Task: estimate the r2SCAN result for Hf8Al2Bi2N5 (P-3m1).
Answer: calculated electronic band gap 0.0 eV

Task: estimate the G0W0 with spin-orbit coupling result for Be2Ge2AsP3 (Pc).
Answer: calculated electronic band gap 1.6 eV

Task: estimate the HSE06 result for Bi4O4Se3 (Amm2).
Answer: calculated electronic band gap 1.3 eV

Q: What does r2SCAN+rVV10 give for MgHg2Te3 (Cc)?
A: The calculated electronic band gap is 0.7 eV.